DFT results

Cu₂F₄O₂Ru [C2/m]
functional: GGA-PBEsol
average distance from the Cu site to the atoms in its nearest-neighbour shell: 1.772 Å

Cu₄ScSr₂YZn₄ [C2/m], at the lattice parameters of Sr₂YScAu₄Zn₄
functional: r²SCAN
remark: doubtful: the result may have an error that comes from the set-up or the analysis
average distance from the Cu site to the atoms in its nearest-neighbour shell: 2.714 Å

Cu2SO4 [P2/c]
functional: r²SCAN+D3(BJ)
average distance from the Cu site to the atoms in its nearest-neighbour shell: 1.944 Å

CuO₃Se [P2₁/m]
functional: GGA-PBEsol
average distance from the Cu site to the atoms in its nearest-neighbour shell: 2.111 Å

Ca-Cu-In compound Ca₃Cu₄In₂ [C2/m]
functional: r²SCAN
average distance from the Cu site to the atoms in its nearest-neighbour shell: 2.849 Å

Ba₂BiCa₂Cu₄Sb₃ [Cm]
functional: GGA-PBEsol
average distance from the Cu site to the atoms in its nearest-neighbour shell: 2.844 Å